Ga$_2$Ir$_3$Mg$_3$B [P$\bar{6}$2m] by r²SCAN => quadrupole coupling size (Ir) 283 MHz, highest NQR line (Ir) 143 MHz
PaAuCsS$_3$ [Cmcm] by r2SCAN+rVV10 => quadrupole coupling size (Au) 256 MHz, highest NQR line (Au) 129 MHz
Ir$_2$Ni$_5$Co$_2$ [P$\bar{1}$] by r²SCAN => quadrupole coupling size (Ir) 33.8 MHz, highest NQR line (Ir) 17.2 MHz
OsLuB$_4$ [Pbam] by r²SCAN => quadrupole coupling size (Os) 132 MHz, highest NQR line (Os) 70.4 MHz
Zn$_2$Ir$_2$BaB [P4/mmm] by r²SCAN => quadrupole coupling size (Ir) 466 MHz, highest NQR line (Ir) 244 MHz
IrCuGa [P-6m2] by r²SCAN => quadrupole coupling size (Cu) 0.220 MHz, highest NQR line (Cu) 0.110 MHz
La8Sc2In [C2/m] by r²SCAN => quadrupole coupling size (In) 20.6 MHz, highest NQR line (In) 3.37 MHz
NbRhPdAu [I-4m2] by r²SCAN => quadrupole coupling size (Au) 181 MHz, highest NQR line (Au) 90.7 MHz
GaHgRbF$_6$ [P312] by r²SCAN => quadrupole coupling size (Hg) 146 MHz, highest NQR line (Hg) 73.0 MHz
Au$_2$MgCa$_8$ [C2/m] by r²SCAN => quadrupole coupling size (Au) 65.1 MHz, highest NQR line (Au) 33.0 MHz
PdHg$_2$KF$_8$ [P$\bar{1}$] by r²SCAN => quadrupole coupling size (Hg) 353 MHz, highest NQR line (Hg) 182 MHz
Zn$_3$Ir$_2$Mg$_2$ [C2/m] by r²SCAN => quadrupole coupling size (Ir) 91.9 MHz, highest NQR line (Ir) 51.5 MHz
AgIrCa$_2$ [P4/mmm] by r²SCAN => quadrupole coupling size (Ir) 266 MHz, highest NQR line (Ir) 133 MHz
Sc4Rh2PtAu [R-3m] by r²SCAN => quadrupole coupling size (Au) 20.3 MHz, highest NQR line (Au) 10.2 MHz
Al$_2$PdIrSr [P4/nmm] by r²SCAN => quadrupole coupling size (Ir) 220 MHz, highest NQR line (Ir) 110 MHz
CuIrLa$_2$ [P4/mmm] by r²SCAN => quadrupole coupling size (Ir) 43.4 MHz, highest NQR line (Ir) 21.7 MHz
Au$_2$CoLa$_8$ [C2/m] by r²SCAN => quadrupole coupling size (Au) 256 MHz, highest NQR line (Au) 133 MHz
Ga$_3$AuAg$_4$Ba$_2$ [P$\bar{4}$m2] by r²SCAN => quadrupole coupling size (Au) 211 MHz, highest NQR line (Au) 106 MHz
IrPdCuS$_4$ [Imma] by r²SCAN => quadrupole coupling size (Ir) 220 MHz, highest NQR line (Ir) 110 MHz
AuPdTa$_3$ [I4mm] by r²SCAN => quadrupole coupling size (Au) 161 MHz, highest NQR line (Au) 80.6 MHz
Zn$_3$AuPd$_2$ [P4/mmm] by r²SCAN => quadrupole coupling size (Au) 103 MHz, highest NQR line (Au) 51.3 MHz
Cs2HgCd2Se4 [C2/m] by r2SCAN+rVV10 => quadrupole coupling size (Hg) 423 MHz, highest NQR line (Hg) 212 MHz
AuSrGe [P$\bar{6}$m2] by r²SCAN => quadrupole coupling size (Au) 496 MHz, highest NQR line (Au) 248 MHz
AuHgCsSe$_2$ [Cmme] by r2SCAN+rVV10 => quadrupole coupling size (Hg) 57.9 MHz, highest NQR line (Hg) 29.3 MHz, field gradient Vzz (Au) -48.5 ×10²¹ V/m², field gradient's asymmetry (Au) 0.37, quadrupole coupling size (Au) 642 MHz, highest NQR line (Au) 328 MHz